Calculated properties

With HSE06 on r2SCAN+rVV10 geometries, we obtain for a free-standing (100) slab of nonpolar orthorhombic (Pbcn) HfO$_{2}$ with 6 cation layers (top and bottom surfaces each with 1 HF added per 30 Å², Miller indices of the 4.9 × 5.7 × 5.2 Å cell) (remark: not checked against measurements; sensitive to the arrangement of H; the k-mesh can miss a band edge) an electron affinity (from the bulk band edge, mean of both faces) of 2.67 eV. With HSE06 on r2SCAN+rVV10 geometries, we obtain for a free-standing (101) film of 5 cation layers cut from non-polar orthorhombic (Pbcn) Hf0.5Zr0.5O2 (indexed on a 4.9 × 5.7 × 5.2 Å cell, Hf and Zr in alternate planes, bare) (remark: not checked against measurements; it may have no barrier to the lower form; only metastable; the k-mesh can miss a band edge) an electron affinity (from the bulk band edge, face with the higher vacuum level) of 1.40 eV and an electron affinity (from the bulk band edge, face with the lower vacuum level) of 1.01 eV. Calculations on a substrate-free ZrO$_{2}$ film 5 cation layers thick, cut parallel to the (001) plane of the tetragonal P42/nmc crystal (3.6 x 3.6 x 5.2 Å reference cell for hkl, uncovered surfaces) with HSE06 on r2SCAN+rVV10 geometries (remark: not checked against measurements; the k-mesh can miss a band edge) yield an electron affinity (from the bulk band edge, mean of both faces) of 3.11 eV.